First-principles data

crystal & system & functional & remark & result \\
\hline
a-InGaZnO$_{4}$ model prepared by cooling at 270 K/ps & Zn atom (neighbours O at 1.87, 1.98, 2.04 and 2.31 Å; nearest metal Zn at 2.77 Å; 2.53 Å from the defect) at interstitial H (charge +1; as a hydroxyl; nearest metals Ga at 2.3 Å, Zn at 2.5 Å, Zn at 2.6 Å, Ga at 2.6 Å and Zn at 2.8 Å) & r2SCAN meta-GGA & such values missed their lab check; a learned potential made the glass; includes a lasting rearrangement of the glass & ⁶⁷Zn quadrupole coupling C_Q (eQV_zz/h) 32.0 MHz; asymmetry parameter η of the electric field gradient tensor 0.84 \\
amorphous In-Ga-Zn oxide (In:Ga:Zn = 1:3:6) & Zn atom (bonded to 4 O; 3.88 Å from the defect) at interstitial H (charge -1; as H on metal; nearest metals Zn at 1.6 Å, Zn at 1.6 Å, In at 2.7 Å, Zn at 3.1 Å and Zn at 3.2 Å) & HSE06 on r²SCAN geometries & such values missed their lab check; a learned potential made the glass; usually not the lowest form at this charge; includes a lasting rearrangement of the glass & ⁶⁷Zn quadrupole coupling C_Q (eQV_zz/h) -23.6 MHz \\
amorphous 1:1:2 indium-gallium-zinc oxide & Zn atom (bonded to 4 O; 3.91 Å from the defect) at interstitial H (charge -1; as H on metal; nearest metals Zn at 1.5 Å, In at 2.0 Å, In at 3.3 Å, Zn at 3.6 Å and In at 3.7 Å) & r2SCAN meta-GGA & such values missed their lab check; a learned potential made the glass; usually not the lowest form at this charge; includes a lasting rearrangement of the glass; the sign means little, as η is near 1 & ⁶⁷Zn quadrupole coupling C_Q (eQV_zz/h) -13.6 MHz; asymmetry parameter η of the electric field gradient tensor 1 \\
amorphous 2:1:3 indium-gallium-zinc oxide & Zn atom (bonded to 5 O at 1.92 to 2.19 Å), defect-free, melt-quenched sample 1 & r²SCAN with semicore states & such values missed their lab check; a learned potential made the glass & ⁶⁷Zn quadrupole coupling C_Q (eQV_zz/h) -28.8 MHz \\
amorphous ternary oxide containing indium and zinc in a mole ratio of 1 to 3 & Zn atom (bonded to 4 O at 1.94 to 2.08 Å) (the lower in coupling of 2 such), defect-free, melt-quenched sample 4 & HSE06 on r²SCAN geometries & such values missed their lab check; a learned potential made the glass & ⁶⁷Zn quadrupole coupling C_Q (eQV_zz/h) 20.3 MHz \\
amorphous ternary oxide containing gallium and zinc in a mole ratio of 1 to 2 & Zn atom (bonded to 4 O; 2.48 Å from the defect) at an O vacancy holding two H (charge +2; as one H on metal and a hydroxyl; the missing O was bonded to 2 Ga and 1 Zn; nearest metals Ga at 1.8 Å, Ga at 1.9 Å, Zn at 2.3 Å, Zn at 2.7 Å and Zn at 3.6 Å) & r2SCAN meta-GGA & such values missed their lab check; a learned potential made the glass; the sign means little, as η is near 1 & ⁶⁷Zn quadrupole coupling C_Q (eQV_zz/h) -19.2 MHz; asymmetry parameter η of the electric field gradient tensor 0.95 \\
amorphous In-Zn oxide (In:Zn = 1:5) & Zn atom (bonded to 4 O; 3.38 Å from the defect) at an O vacancy (charge 0; the missing O was bonded to 3 In; nearest metals In at 1.8 Å, In at 1.9 Å, In at 2.3 Å, Zn at 3.1 Å and Zn at 3.2 Å) & HSE06 on r²SCAN geometries & such values missed their lab check; a learned potential made the glass & ⁶⁷Zn quadrupole coupling C_Q (eQV_zz/h) 26.1 MHz \\
amorphous In-Ga-Zn oxide (In:Ga:Zn = 5:1:3) & Zn atom (bonded to 6 O at 1.98 to 2.43 Å), defect-free, quenched sample 1 & LAK on r²SCAN geometries & such values missed their lab check; a learned potential made the glass & ⁶⁷Zn quadrupole coupling C_Q (eQV_zz/h) -7.1 MHz \\
amorphous In-Zn oxide (In:Zn = 2:1) & Zn atom (neighbours O at 2.04, 2.04, 2.07 and 2.20 Å; H at 1.72 Å; nearest metal Zn at 2.86 Å; 1.72 Å from the defect) at an O vacancy holding two H (charge +2; as one H on metal and a hydroxyl; the missing O was bonded to 2 In and 2 Zn; nearest metals In at 2.0 Å, Zn at 2.1 Å, In at 2.7 Å, Zn at 3.3 Å and Zn at 3.4 Å) & r2SCAN meta-GGA & such values missed their lab check; a learned potential made the glass & ⁶⁷Zn quadrupole coupling C_Q (eQV_zz/h) -14.8 MHz; asymmetry parameter η of the electric field gradient tensor 0.46 \\
amorphous ternary oxide containing indium and zinc in a mole ratio of 1 to 1 & Zn atom (bonded to 4 O at 1.92 to 2.02 Å), defect-free, melt-quenched sample 3 & LAK on r²SCAN geometries & such values missed their lab check; a learned potential made the glass & ⁶⁷Zn quadrupole coupling C_Q (eQV_zz/h) 22.7 MHz \\
amorphous ternary oxide containing gallium and zinc in a mole ratio of 1 to 5 & Zn atom (bonded to 4 O; 3.21 Å from the defect) at interstitial H (charge -1; as H on metal; nearest metals Zn at 1.6 Å, Zn at 1.7 Å, Zn at 3.2 Å, Zn at 3.2 Å and Zn at 3.2 Å) & HSE06 on r²SCAN geometries & such values missed their lab check; a learned potential made the glass; usually not the lowest form at this charge & ⁶⁷Zn quadrupole coupling C_Q (eQV_zz/h) 19.8 MHz \\
amorphous In-Ga-Zn oxide (In:Ga:Zn = 2:1:2) & Zn atom (bonded to 4 O at 1.94 to 2.11 Å), defect-free, quenched sample 3 & LAK on r²SCAN geometries & such values missed their lab check; a learned potential made the glass & ⁶⁷Zn quadrupole coupling C_Q (eQV_zz/h) -23.0 MHz \\
amorphous 3:1:2 indium-gallium-zinc oxide & Zn atom (bonded to 4 O; 3.67 Å from the defect) at an O vacancy holding one H (charge -1; as H on metal; the missing O was bonded to 3 In; nearest metals In at 1.5 Å, In at 2.2 Å, Ga at 2.5 Å, In at 2.7 Å and In at 3.5 Å) & HSE06 on r²SCAN geometries & such values missed their lab check; a learned potential made the glass; it may ionize in a larger cell; metals trap two of the electrons, and in HSE06 such forms are almost never as stable as charge +1; includes a lasting rearrangement of the glass & ⁶⁷Zn quadrupole coupling C_Q (eQV_zz/h) -12.8 MHz \\
amorphous 3:1:1 indium-gallium-zinc oxide & Zn atom (bonded to 4 O; 3.30 Å from the defect) at an O vacancy (charge +2; the missing O was bonded to 2 In, 1 Ga and 1 Zn; nearest metals Zn at 2.1 Å, In at 2.4 Å, Ga at 2.5 Å, In at 2.7 Å and Zn at 3.3 Å) & r2SCAN meta-GGA & such values missed their lab check; a learned potential made the glass; includes a lasting rearrangement of the glass & ⁶⁷Zn quadrupole coupling C_Q (eQV_zz/h) 19.7 MHz; asymmetry parameter η of the electric field gradient tensor 0.72 \\
amorphous 2:1:1 indium-gallium-zinc oxide & Zn atom (bonded to 5 O at 2.02 to 2.37 Å), defect-free, melt-quenched sample 6 & r2SCAN meta-GGA & such values missed their lab check; a learned potential made the glass & ⁶⁷Zn quadrupole coupling C_Q (eQV_zz/h) -10.4 MHz; asymmetry parameter η of the electric field gradient tensor 0.63 \\
amorphous 1:3:2 indium-gallium-zinc oxide & Zn atom (bonded to 4 O at 1.92 to 2.03 Å), defect-free, melt-quenched sample 7 & r2SCAN meta-GGA & such values missed their lab check; a learned potential made the glass & ⁶⁷Zn quadrupole coupling C_Q (eQV_zz/h) 24.8 MHz; asymmetry parameter η of the electric field gradient tensor 0.24 \\
amorphous 1:1:4 indium-gallium-zinc oxide & Zn atom (bonded to 4 O; 3.66 Å from the defect) at an O vacancy holding one H (charge +1; as H on metal; the missing O was bonded to 1 Ga and 2 Zn; nearest metals Zn at 1.9 Å, Ga at 1.9 Å, Zn at 2.3 Å, Zn at 3.5 Å and In at 3.6 Å) & LAK on r²SCAN geometries & such values missed their lab check; a learned potential made the glass & ⁶⁷Zn quadrupole coupling C_Q (eQV_zz/h) -12.7 MHz \\